First-principles data

1. polar orthorhombic (Pca21) Hf0.5Zr0.5O2 with Tb on 6.25% of the cation sites and compensating vacancies on 1.56% of the O sites, stress-free, one quasi-random Hf15Zr15Tb2O63 cell, single domain, axis 1 the long one and 3 along the polarization as counted from fluorite: r2SCAN+rVV10 (remark: not checked against measurements) elastic constant C44 87 GPa, elastic constant C55 82 GPa, elastic constant C66 118 GPa
2. polar orthorhombic (Pca21) Hf₀.₂₅Zr₀.₇₅O₂ with Sc on 12.5% of the cation sites and compensating vacancies on 3.12% of the O sites, stress-free, one quasi-random Zr21Hf7Sc4O62 cell, single domain, axis 1 the long one and 3 along the polarization as counted from fluorite: r²SCAN (remark: not checked against measurements) elastic constant C44 67 GPa, elastic constant C55 52 GPa, elastic constant C66 86 GPa
3. polar orthorhombic (Pca21) Hf₀.₅Zr₀.₅O₂ with Sc on 3.12% of the cation sites and H on 1.56% of the anion sites, stress-free, one quasi-random Zr16Hf15ScO63H cell, single domain, axis 1 the long one and 3 along the polarization as counted from fluorite: r²SCAN (remark: not checked against measurements) elastic constant C44 89 GPa, elastic constant C55 87 GPa, elastic constant C66 125 GPa
4. Sr,W-codoped polar orthorhombic HfO₂ (Pca2₁) with 3.12% Sr and 3.12% W on the cation sites, stress-free, one quasi-random Hf30SrWO64 cell, single domain, axis 1 the long one and 3 along the polarization as counted from fluorite: GGA-PBEsol (remark: not checked against measurements) elastic constant C44 86 GPa, elastic constant C55 85 GPa, elastic constant C66 125 GPa
5. Ca,Nb-codoped polar orthorhombic ZrO₂ (Pca2₁) with 6.25% Ca and 12.5% Nb on the cation sites, stress-free, one quasi-random Zr26Nb4Ca2O64 cell, single domain, axis 1 the long one and 3 along the polarization as counted from fluorite: GGA-PBEsol (remark: not checked against measurements) elastic constant C44 73 GPa, elastic constant C55 72 GPa, elastic constant C66 107 GPa
6. polar orthorhombic (Pca21) Hf₀.₅Zr₀.₅O₂ with Pr on 12.5% of the cation sites and compensating vacancies on 3.12% of the O sites, stress-free, one quasi-random Hf14Zr14Pr4O62 cell, single domain, axis 1 the long one and 3 along the polarization as counted from fluorite: r²SCAN (remark: not checked against measurements) elastic constant C44 74 GPa, elastic constant C55 57 GPa, elastic constant C66 93 GPa
7. Ba,W-codoped polar orthorhombic ZrO₂ (Pca2₁) with 3.12% Ba and 3.12% W on the cation sites, stress-free, one quasi-random Zr30BaWO64 cell, single domain, axis 1 the long one and 3 along the polarization as counted from fluorite: r2SCAN+rVV10 (remark: not checked against measurements) elastic constant C44 82 GPa, elastic constant C55 79 GPa, elastic constant C66 113 GPa
8. polar orthorhombic (Pca21) Hf₀.₇₅Zr₀.₂₅O₂ with Mg on 6.25% of the cation sites and compensating vacancies on 3.12% of the O sites, stress-free, one quasi-random Hf23Zr7Mg2O62 cell, single domain, axis 1 the long one and 3 along the polarization as counted from fluorite: r2SCAN+rVV10 (remark: not checked against measurements) elastic constant C44 80 GPa, elastic constant C55 82 GPa, elastic constant C66 109 GPa
9. HfO₂ in the polar orthorhombic Pca2_1 structure with Al replacing 3.12% and Y replacing 3.12% of the cations, charge-balanced by vacancies on 1.56% of the O sites, stress-free, one quasi-random Hf30AlYO63 cell, single domain, axis 1 the long one and 3 along the polarization as counted from fluorite: GGA-PBEsol (remark: not checked against measurements) elastic constant C44 82 GPa, elastic constant C55 77 GPa, elastic constant C66 117 GPa
10. polar orthorhombic (Pca21) HfO₂ with La on 12.5% of the cation sites and F on 6.25% of the anion sites, stress-free, one quasi-random Hf28La4O60F4 cell, single domain, axis 1 the long one and 3 along the polarization as counted from fluorite: DFT-LDA (remark: not checked against measurements) elastic constant C44 84 GPa, elastic constant C55 87 GPa, elastic constant C66 109 GPa
11. polar orthorhombic (Pca21) ZrO₂ with Al on 6.25% of the cation sites and H on 3.12% of the anion sites, stress-free, one quasi-random Zr30Al2O62H2 cell, single domain, axis 1 the long one and 3 along the polarization as counted from fluorite: HSE (remark: not checked against measurements) elastic constant C44 87 GPa, elastic constant C55 66 GPa, elastic constant C66 107 GPa
12. Ca,Ta-codoped polar orthorhombic Hf₀.₅Zr₀.₅O₂ (Pca2₁) with 3.12% Ca and 6.25% Ta on the cation sites, stress-free, one quasi-random Zr15Hf14Ta2CaO64 cell, single domain, axis 1 the long one and 3 along the polarization as counted from fluorite: r2SCAN+rVV10 (remark: not checked against measurements) elastic constant C44 91 GPa, elastic constant C55 92 GPa, elastic constant C66 131 GPa